Calculated properties

compound; system; method; remark; electric quadrupole coupling constant C_Q of the O-17 nucleus [MHz]; ηQ
amorphous InGaZnO4 of low density (4.75 g/cm³); O atom (bonded to 3 In at 2.01 to 2.11 Å), defect-free, quenched sample 6; DFT-r2SCAN; "such values missed their lab check; a learned potential made the glass"; 4.96; 0.41